Computed values

formula; space group; theory; result
orthorhombic YAgGe2Se4; No. 42; r²SCAN; "electron mass in the lightest direction 0.09 mₑ; electron mass in the heaviest direction 0.41 mₑ; electrons' distance to the next band at their edge 0.39 eV; electrons' least distance to the next band, among the states near their edge 0.15 eV; distance from the electrons' edge to the other spin's 0.00 eV; hole mass in the lightest direction 0.34 mₑ"
rhombohedral AlCrO3; No. 161; r²SCAN; "electron mass in the lightest direction 2.59 mₑ; electron mass in the heaviest direction 4.25 mₑ; electrons' distance to the next band at their edge 0.47 eV; electrons' least distance to the next band, among the states near their edge 0.29 eV; distance from the electrons' edge to the other spin's 0.37 eV; hole mass in the lightest direction 3.64 mₑ"
triclinic Ag32Cu15Ge2O4(PO4)15; No. 1; r²SCAN; "electron mass in the lightest direction 0.93 mₑ; electrons' distance to the next band at their edge 0.37 eV; electrons' least distance to the next band, among the states near their edge 0.32 eV; distance from the electrons' edge to the other spin's 0.00 eV; hole mass in the lightest direction 11.42 mₑ; holes' distance to the next band at their edge 0.13 eV"